Within DFT (r2SCAN), Au$_{2}$AgZr in Pmmn, no. 59 is found to have a distance between the nearest silver and gold atoms of 2.86 Å and a distance between the nearest zirconium and gold atoms of 2.89 Å. Tl2PmP2S7 in C2/m was studied in r2SCAN+rVV10, where its hole effective mass along the b axis equals 0.53 m0, its hole eff. mass (2° from bc-plane normal) equals 2.1 m0 and its hole eff. mass (2° from c) equals 6.7 m0. Within DFT (r2SCAN), InAuMg$_{4}$ in Pmmm, no. 47 is found to have a distance between the nearest magnesium and gold atoms of 2.78 Å and a distance between the nearest magnesium and indium atoms of 3.00 Å. Pt$_{14}$PdMg in P4/mmm, no. 123 was studied in DFT (r2SCAN), where its volume-normalised absorption cross-section of a small spherical particle in water over 400–700 nm equals 13 μm²/μm³ and its volume-normalised absorption cross-section of a small spherical particle in water over 700–1350 nm equals 2.1 μm²/μm³. Within DFT (r2SCAN), Ga$_{4}$RhSr in Cmcm, no. 63 is found to have a Sr-4d N(E$_{F}$) per eV per Sr atom of 0.39, a Rh-4d N(E$_{F}$) per eV per Rh atom of 0.41, a Ga-4s N(E$_{F}$) per eV per Ga atom of 0.046 and a Ga-4p N(E$_{F}$) per eV per Ga atom of 0.32. Within DFT (r2SCAN), HfTiGe2Sb2 in P4mm is found to have an electric field gradient (EFG) V$_{zz}$ at hafnium nuclei of -3.81 ×10²¹ V/m², a Hf quadrupolar asymmetry parameter η$_{Q}$ of 0.00, a Hf quadrupolar coupling constant C$_{Q}$ (absolute value) of 310 MHz, a maximum hafnium nuclear quadrupole resonance (NQR) frequency of 66.5 MHz, an electric field gradient (EFG) V$_{zz}$ at titanium nuclei of -1.85 ×10²¹ V/m² and a Ti quadrupolar asymmetry parameter η$_{Q}$ of 0.00. MgTl$_{2}$BrCl$_{3}$ in Immm, no. 71 was studied in r2SCAN+rVV10, where its electron band mass equals 0.61 m0. Ag$_{2}$YLaSb$_{4}$ in P4mm, no. 99 was studied in r2SCAN+rVV10, where its bulk modulus B equals 71 GPa. Within DFT (r2SCAN), Ag$_{4}$MgCa$_{2}$Ba in R-3m, no. 166 is found to have a L* (CIELAB colour) of 90, an a* (CIELAB colour) of -6, a colour coordinate b* of 1 and a metric chroma C*$_{ab}$ of 6. Within DFT (r2SCAN), Fe$_{12}$Zr$_{2}$P$_{7}$ in P-6, no. 174 is found to have a ρ × λ (worst axis) of 325 ×10⁻¹⁶ Ω m². Within DFT (r2SCAN), CoLa$_{4}$Ge$_{2}$ in P2$_{1}$/m, no. 11 is found to have a distance between the nearest cobalt and germanium atoms of 2.34 Å, a distance between the nearest lanthanum and cobalt atoms of 2.39 Å and a distance between the nearest lanthanum and germanium atoms of 3.02 Å. Ta4Co5As5 in I-4 was studied in DFT (r2SCAN), where its average volume per atom equals 15.8 Å^3/atom. Rb3PaU2As6 in C2/m was studied in hybrid DFT (HSE06), where its calculated direct band gap equals 1.42 eV. Within DFT (r2SCAN), the Mössbauer hyperfine parameters of 121Sb in AuPt$_{4}$La$_{2}$Sb$_{3}$ in P-4m2, no. 115 is found to have a mean IS (vs. InSb) of 1.88 mm/s. Within DFT (r2SCAN), AgPd$_{2}$Ca$_{2}$ in Immm, no. 71 is found to have an electron occupation of the 4d subshell per palladium atom of 9.6, an E$_{F}$-referenced center of mass of the occupied Pd 4d partial DOS of -2.77 eV, an electron occupation of the 4d subshell per silver atom of 9.9 and an E$_{F}$-referenced center of mass of the occupied Ag 4d partial DOS of -4.92 eV. Within DFT (r2SCAN), CuPd$_{6}$Mg in P4/mmm, no. 123 is found to have an electron occupation of the 4d subshell per palladium atom of 9.4, an E$_{F}$-referenced center of mass of the occupied Pd 4d partial DOS of -2.63 eV, an electron occupation of the 3d subshell per copper atom of 9.8 and an E$_{F}$-referenced center of mass of the occupied Cu 3d partial DOS of -2.15 eV.